Simulation summary

When Ta2CuRuNi2Ga2 in C222 is calculated with LDA, the density of states within about 0.2 eV of the Fermi level is 0.516 states/eV per atom.
When rhombohedral BiFeLa3 in R3m, No. 160 (-1% (0001) biaxial strain) is calculated with HSE06, the density of states within about 0.2 eV of the Fermi level is 0.687 states/eV per atom, the energy relative to the unstrained cell is 2.004 meV/atom and the mean in-plane stress, positive in tension is -1.155 GPa.
We ran r2SCAN+SOC on tetragonal SnCuPd2 in I4/mmm, No. 139 (-1.5% (010) biaxial strain) and found that its density of states within about 0.2 eV of the Fermi level is 0.385 states/eV per atom, its mean Fermi velocity is 8.086 10⁵ m/s, its energy relative to the unstrained cell is 2.055 meV/atom and its mean in-plane stress, positive in tension is -1.417 GPa.
We ran vdW-DF3-opt2 on cubic GaIrGe in F-43m, No. 216 and found that its density of states within about 0.2 eV of the Fermi level is 0.545 states/eV per atom and its mean Fermi velocity is 6.773 10⁵ m/s.